Simulation summary

crystal	case	functional	largest O-Zr-O angle [degrees]
gaseous ZrCp(OH)3	name: (cyclopentadienyl)trihydroxozirconium	ωB97X-D3(BJ)	106